Calculated properties

When FrRbH2 [P4/mmm] is calculated with r2SCAN+rVV10 shifted to the HSE06 gap, the onset of direct absorption at 1 per μm is 3.16 eV, the calculated onset above band gap is 0.37 eV, the onset of direct absorption at 10 per μm is 3.79 eV, the direct absorption at 589 nm is 0.00 per μm and the efficiency of an ideal solar cell 0.5 μm thick by direct absorption is 4.5 %. When TaK₃Se₂S₂ [Fmm2, #42] is calculated with r2SCAN+rVV10 shifted to the HSE06 gap, the onset of direct absorption at 1 per μm is 3.17 eV, the calculated onset above band gap is 0.03 eV, the onset of direct absorption at 10 per μm is 3.51 eV, the direct absorption at 589 nm is 0.00 per μm and the efficiency of an ideal solar cell 0.5 μm thick by direct absorption is 2.9 %. We ran r2SCAN+U shifted to the HSE06 gap on RbNiRhF6 [P312] and found that its onset of direct absorption at 1 per μm is 4.69 eV, its calculated onset above band gap is 0.04 eV, its onset of direct absorption at 10 per μm is 6.39 eV, its direct absorption at 589 nm is 0.00 per μm and its efficiency of an ideal solar cell 0.5 μm thick by direct absorption is 0.0 %. We ran r2SCAN+rVV10 shifted to the HSE06 gap on SrKCsI₄ [I4mm, #107] and found that its onset of direct absorption at 1 per μm is 4.66 eV, its calculated onset above band gap is 0.19 eV, its onset of direct absorption at 10 per μm is 5.38 eV, its direct absorption at 589 nm is 0.00 per μm and its efficiency of an ideal solar cell 0.5 μm thick by direct absorption is 0.0 %. We ran r2SCAN+rVV10 shifted to the HSE06 gap on Ga₂BaSiSe₆ [P1, #1] and found that its onset of direct absorption at 1 per μm is 3.41 eV, its calculated onset above band gap is 0.37 eV, its onset of direct absorption at 10 per μm is 3.65 eV, its direct absorption at 589 nm is 0.00 per μm and its efficiency of an ideal solar cell 0.5 μm thick by direct absorption is 1.7 %. We ran r2SCAN+rVV10 shifted to the HSE06 gap on C₄H₈ClN₃O [P2₁/c, #14] and found that its onset of direct absorption at 1 per μm is 5.46 eV, its calculated onset above band gap is 0.05 eV, its onset of direct absorption at 10 per μm is 5.67 eV, its direct absorption at 589 nm is 0.00 per μm and its efficiency of an ideal solar cell 0.5 μm thick by direct absorption is 0.0 %. When KRbF₂ [R-3m, #166] is calculated with r2SCAN shifted to the HSE06 gap, the onset of direct absorption at 1 per μm is 7.99 eV, the calculated onset above band gap is 0.03 eV, the onset of direct absorption at 10 per μm is 8.85 eV, the direct absorption at 589 nm is 0.00 per μm and the efficiency of an ideal solar cell 0.5 μm thick by direct absorption is 0.0 %. When AlZnCe₃S₇ [P6₃, #173] is calculated with r2SCAN shifted to the HSE06 gap, the onset of direct absorption at 1 per μm is 3.40 eV, the calculated onset above band gap is 0.27 eV, the onset of direct absorption at 10 per μm is 5.11 eV, the direct absorption at 589 nm is 0.00 per μm and the efficiency of an ideal solar cell 0.5 μm thick by direct absorption is 1.2 %. When RbCu2PuBr6 [R-3] is calculated with r2SCAN+rVV10 shifted to the HSE06 gap, the onset of direct absorption at 1 per μm is 3.02 eV, the calculated onset above band gap is 0.13 eV, the onset of direct absorption at 10 per μm is 3.11 eV, the direct absorption at 589 nm is 0.00 per μm and the efficiency of an ideal solar cell 0.5 μm thick by direct absorption is 4.2 %. When lanthanum oxynitrate (LaO(NO₃)) [Pcca, #54] is calculated with r2SCAN+rVV10 shifted to the HSE06 gap, the onset of direct absorption at 1 per μm is 4.72 eV, the calculated onset above band gap is 0.11 eV, the onset of direct absorption at 10 per μm is 5.16 eV, the direct absorption at 589 nm is 0.00 per μm and the efficiency of an ideal solar cell 0.5 μm thick by direct absorption is 0.0 %. We ran r2SCAN+U shifted to the HSE06 gap on V₃BaO₈ [P2₁/m, #11] and found that its onset of direct absorption at 1 per μm is 3.07 eV, its calculated onset above band gap is 0.02 eV, its onset of direct absorption at 10 per μm is 3.30 eV, its direct absorption at 589 nm is 0.00 per μm and its efficiency of an ideal solar cell 0.5 μm thick by direct absorption is 3.7 %. When MgHg(SeO4)2 [C2/m] is calculated with r2SCAN shifted to the HSE06 gap, the onset of direct absorption at 1 per μm is 4.74 eV, the calculated onset above band gap is 0.98 eV, the onset of direct absorption at 10 per μm is 5.41 eV, the direct absorption at 589 nm is 0.00 per μm and the efficiency of an ideal solar cell 0.5 μm thick by direct absorption is 0.0 %. When TiFeBiSrO₆ [R3, #146] is calculated with r2SCAN+U shifted to the HSE06 gap, the onset of direct absorption at 1 per μm is 3.64 eV, the calculated onset above band gap is 0.01 eV, the onset of direct absorption at 10 per μm is 3.78 eV, the direct absorption at 589 nm is 0.00 per μm and the efficiency of an ideal solar cell 0.5 μm thick by direct absorption is 0.7 %. When C₁₀H₁₃O₁₁Pr [P-1, #2] is calculated with r2SCAN+rVV10 shifted to the HSE06 gap (remark: 4f levels left out), the onset of direct absorption at 1 per μm is 4.32 eV, the calculated onset above band gap is 0.03 eV, the onset of direct absorption at 10 per μm is 4.40 eV, the direct absorption at 589 nm is 0.00 per μm and the efficiency of an ideal solar cell 0.5 μm thick by direct absorption is 0.0 %. We ran r2SCAN shifted to the HSE06 gap on PdZnY₂O₆ [P2₁/c, #14] and found that its onset of direct absorption at 1 per μm is 3.40 eV, its calculated onset above band gap is 0.30 eV, its onset of direct absorption at 10 per μm is 3.63 eV, its direct absorption at 589 nm is 0.00 per μm and its efficiency of an ideal solar cell 0.5 μm thick by direct absorption is 1.9 %. We ran r2SCAN shifted to the HSE06 gap on Rb₂C₃O₃N₃H [Cmcm, #63] and found that its onset of direct absorption at 1 per μm is 6.03 eV, its calculated onset above band gap is 0.02 eV, its onset of direct absorption at 10 per μm is 6.05 eV, its direct absorption at 589 nm is 0.00 per μm and its efficiency of an ideal solar cell 0.5 μm thick by direct absorption is 0.0 %.